Computed values

the gas-phase dissociative electron attachment e⁻ + CF3CH2I → CF3CH2 + I⁻ (parent molecule: 1,1,1-trifluoro-2-iodoethane) was studied in PBE0-D3(BJ)//ωB97X-D3(BJ) (remark: not checked against measurements), where its thermochemical threshold at 0 K equals -0.68 eV. a free-standing (110) film of 8 cation layers cut from monoclinic (P21/c) ZrO2 (with 1 HF taken up on each face per 39 Å² cell) was studied in LDA on r²SCAN+rVV10 geometries (remark: not checked against measurements; sensitive to the arrangement of H), where its absolute difference in E_vac between the top and bottom surfaces equals 0.00 eV. Within transition-state theory on r²SCAN+rVV10, the reaction acetone → C3H5O* + H* (by C-H scission) on clean Ru(0001) (supercell area 1.01 nm², p_gas = 10 Pa) (remark: this method missed its lab check on sticking probabilities) is found to have an activation energy of the reaction from the adsorbed state, from the local Arrhenius slope at 250 °C of 0.20 eV, a log10 of the attempt frequency for reaction from the adsorbed state in s⁻¹ at 250 °C of 12.9, a base-10 logarithm of the unimolecular rate constant from the adsorbed state in s⁻¹ at 250 °C of 11.0, a common logarithm of the rate coefficient for the reverse process (per second) at 250 °C of 3.5 and a decadic logarithm of the reaction probability per incident molecule at 250 °C of 0.0. Within r²SCAN+rVV10, the reaction Ta(NMe2)5 → Ta(NMe2)4* + NMe2* (Ta(NMe2)5 = pentakis(dimethylamido)tantalum) on clean Mo(110) (1.12 nm² of surface per supercell) (remark: this method missed its lab check on barriers; the adsorbed molecule has a nearly broken bond; the saddle covers only part of the step) is found to have an ETS − EIS, with the adsorbed state as initial state (IS) of 1.38 eV. Within B2GP-PLYP-D3(BJ)//ωB97X-D3(BJ), the gas-phase dissociative ionization e⁻ + GaHMe → GaMe + H⁺ + 2 e⁻ (remark: not checked against measurements) is found to have a thermochemical threshold at 0 K of 15.12 eV. Within LC-ωPBE-D3(BJ)/SMD//B3LYP-D4 with no outer waters, the reaction [PbCl(H2O)3]⁺ + Cl⁻ ⇌ [PbCl2(H2O)] + 2 H2O in aqueous solution (remark: the same calculation in ωB97M-V/SMD missed its lab check; the method's mean absolute error on like measurements is 8.8 log units) is found to have a log10 of the association constant at 25 °C of 9.4. Within LDA on r²SCAN+rVV10 geometries, V_O at the 180° (100) DW in polar o-phase HfO2 (Pca2_1) (with the tetragonal pattern reversed and the polar layers in register, charge +1, defect at (0.25, 0.75, 0.25) of the non-polar parent's cell, 3-fold O site, one defect per 51 Å² of wall, wall moving with oxygen crossing the cation plane) (remark: not checked against measurements) is found to have an Eb of the pristine domain wall (same wall area) of 0.124 eV. polar orthorhombic (Pca21) HfO2 with Ca on 3.12% of the cation sites, compensating vacancies on 1.56% of the O sites and uncompensated vacancies on 1.56% of the O sites (stress-free, one quasi-random Hf31CaO62 cell, uniform polarization reversal with the polar and spacer layers swapping roles) was studied in r²SCAN (remark: not checked against measurements), where its activation barrier for ferroelectric switching equals 71.4 meV per formula unit, its reaction energy of polarization switching, E_final − E_initial, without dopant rearrangement equals 22.2 meV per formula unit and its half of the polarisation reversal 2P_s along the c-axis equals 48.8 μC/cm².